{"compound": "trigonal BiAlS3", "space_group": "P3m1", "system": "nanosheet, 2 layers thick", "method": "DFT (LDA)", "remark": "doubtful", "E_vac − E_VBM [eV]": 3.98}
{"compound": "orthorhombic PbCrO4", "space_group": "Cmmm", "system": "(010) face, film 6.7 angstroms in thickness", "method": "DFT-PBEsol", "work function Φ [eV]": 5.94}
{"compound": "L12 ZrIr3", "system": "(111) face, film 9.2 angstroms in thickness", "method": "DFT (r2SCAN)", "mean density of states in a window of roughly ±0.2 eV centred on EF [states/eV per atom]": 1.055}
{"compound": "tetragonal NbW2CrP2", "space_group": "P4mm", "system": "(110) face, film 9.0 angstroms in thickness", "method": "DFT (r2SCAN)", "remark": "doubtful: it includes the strain energy of another functional's geometry", "γ_surf [J m-2]": 1.65}
{"compound": "3R-AgCrO2", "system": "(10-10) face, film 5.2 angstroms in thickness", "method": "DFT-PBE", "remark": "not the ground state", "net magnetization [μ_B/atom]": 0.74}
{"compound": "tetragonal RuFe2Ni", "space_group": "P4/mmm", "system": "(110) face, film 6.3 angstroms in thickness", "method": "DFT-PBEsol", "remark": "doubtful: it includes the strain energy of another functional's geometry", "γ_surf [J m-2]": 2.72}
{"compound": "RuIrO4", "space_group": "Cmmm", "system": "neutral Ir vacancy, under -1.5% of biaxial strain in the (100) plane ({110} on the underlying tetragonal axes), 24-atom cell", "method": "DFT-PBEsol", "mean outward relaxation of the nearest neighbours around the defect [angstrom]": 0.138, "maximum atomic displacement in the host lattice [angstrom]": 0.178}
{"compound": "orthorhombic Ga2AlAs3", "space_group": "Imm2", "method": "PBE+D3(BJ)", "remark": "doubtful: it includes the strain energy of another functional's geometry", "enthalpy of formation [eV per atom]": -0.36}
{"compound": "orthorhombic Hf3SiO8", "space_group": "Cmmm", "system": "(010) face, film 9.9 angstroms in thickness", "method": "DFT-PBE", "electron affinity (EA) [eV]": 4.90}
{"compound": "rhombohedral ordered InSe0.5S0.5", "space_group": "R3m", "system": "nanosheet, layer count 1", "method": "r2SCAN+D4", "remark": "doubtful", "E_vac − E_VBM [eV]": 6.51}
{"compound": "tetragonal GeSi2N4", "space_group": "I-42d", "system": "Al incorporated on the Ge sublattice, site fraction 1/4", "method": "DFT-PBE", "substitutional energy [eV]": -1.48}
{"compound": "cubic Mg2SiO4", "space_group": "Fd-3m", "system": "Sb incorporated on the Si sublattice, site fraction 1/4", "method": "mBJ", "remark": "doubtful", "net spin magnetization integrated over the cell [μ_B]": 1}